Calculated properties

Crystal & System & Theory & Remark & Result \\
\hline
amorphous HfO2 with 6.7 OH per nm² & H2O adsorbed on a full inhibitor layer of 2,2,6,6-tetramethyl-3,5-heptanedione (enol) (bound by Hthd + OH* → C11H19O2* + H2O; 1.7 per nm²), 1.19 nm² cell & transition-state theory on HSE06-D3(BJ)//r²SCAN+rVV10 & r2SCAN+rVV10 missed its lab check on layers' densities and losses; one patch of a glass that a learned potential made & Arrhenius E$_{des}$ for intact molecular desorption at 250 °C 0.92 eV; log10 k$_{des}$ (k$_{des}$ in s⁻¹) for desorption of the intact molecule at 150 °C 5.9; log10 k$_{des}$ (k$_{des}$ in s⁻¹) for desorption of the intact molecule at 250 °C 8.0; log10 k$_{des}$ (k$_{des}$ in s⁻¹) for desorption of the intact molecule at 350 °C 9.4; log10 k$_{des}$ (k$_{des}$ in s⁻¹) for desorption of the intact molecule at 450 °C 10.4 \\
dried amorphous SiO2, with strained, exposed Si and 1.4 free OH per nm² & bis(ethylcyclopentadienyl)ruthenium adsorbed on a full inhibitor layer of aniline (bound by aniline → C6H6N* + H*; 1.4 per nm²), 1.45 nm² cell, gas at 10 Pa & transition-state theory on rev-vdW-DF2//r²SCAN+rVV10 & not checked against measurements; one patch of a glass that a learned potential made; the slab has a lower form; with estimated vibrations & log10 of the equilibrium fractional coverage by the intact molecule at 250 °C, ignoring reactions -7.0 \\
Cu (111), bare & reaction SiC4H11* → C4H9* + SiH* + H* at a full inhibitor layer of butylsilane (bound by SiH3(nBu) → SiC4H11* + ½ H2; 6.1 per nm²), 1.48 nm² cell & r²SCAN+rVV10 & this method missed its lab check on layers' densities and losses; a higher saddle may lie on the way; a surface atom is also pulled from its site & energy barrier 2.23 eV \\
Ru (0001), bare & reaction Ru(tmm)(CO)3 → Ru(tmm)(CO)2* + CO* (Ru(tmm)(CO)3 = tricarbonyl(trimethylenemethane)ruthenium) at a full inhibitor layer of 1-hexene (bound by BuCHCH2 → C6H11* + ½ H2; 4.4 per nm²), 1.57 nm² cell & optB88-vdW//r²SCAN+rVV10 & not checked against measurements; the inhibitors move aside, over an unknown barrier & ΔE$_{rxn}$ (separated reactants → adsorbed products) 0.02 eV \\
bare TiN(100) & inhibitor layer of tris(dimethylamino)(methyl)silane (bound by SiMe(NMe2)3 → SiC7H20N3* + ½ H2), 1.78 nm² cell, 0.6 molecules per nm² & r²SCAN+rVV10 & its electronic state is in doubt; this layer may not form & electronic work function (eWF) 2.42 eV \\
W (110), bare & reaction Al(iBu)3 → Al(iBu)2* + iBu* (Al(iBu)3 = triisobutylaluminium) at a full inhibitor layer of aniline (bound by aniline → C6H6N* + ½ H2; 2.7 per nm²), 1.48 nm² cell & rev-vdW-DF2//r²SCAN+rVV10 & not checked against measurements & ΔE$_{rxn}$ (separated reactants → adsorbed products) 1.40 eV \\
β-Si3N4(0001) with 6.0 OH and 6.0 NH per nm², carrying the product of O-H* + Ru(EtCp)(NC4H4) → O-Ru(EtCp)* + pyrrole & H2 adsorbed, 1.50 nm² cell & optB88-vdW//r²SCAN+rVV10 & not checked against measurements; the slab has a lower form & energy change on adsorption of the intact molecule (negative if bound) -0.52 eV \\
hydroxylated (0001) surface of hexagonal La$_{2}$O$_{3}$ with 10.0 OH groups per nm² & reaction [C4H9S]* + MoCl5 → Cl* + [C4H9S]MoCl4 at a full inhibitor layer of butanethiol (bound by BuSH + OH* → C4H9S* + H2O; 5.8 per nm²), 1.20 nm² cell, gas at 10 Pa & transition-state theory on rev-vdW-DF2//r²SCAN+rVV10 & not checked against measurements; a higher saddle may lie on the way; an unconfirmed saddle; other bonds change too; the slab has a lower form; the surface has many forms, and lower ones may exist; with estimated vibrations & lg(r$_{net}$ / s⁻¹) per site, competing pathways excluded, T = 250 °C -30.4; lg(r$_{net}$ / s⁻¹) per site, competing pathways excluded, T = 400 °C -23.9; lg(r$_{net}$ / s⁻¹) per site, competing pathways excluded, T = 550 °C -19.8 \\
model native oxide of Mo: a-MoO$_{3}$, 4.1 OH nm⁻² & reaction Ru(EtCp)2 → C14H17Ru* + H* (by C-H scission; Ru(EtCp)2 = bis(ethylcyclopentadienyl)ruthenium) at a full inhibitor layer of acetic acid (bound by AcOH + OH* → C2H3O2* + H2O; 4.1 per nm²), 1.46 nm² cell & r²SCAN+rVV10 & not checked against measurements; a structure isn't fully relaxed; its electronic state is in doubt; one patch of a glass that a learned potential made; other bonds change too; the reference layer relaxed to a lower form & activation barrier from the adsorbed state 0.58 eV \\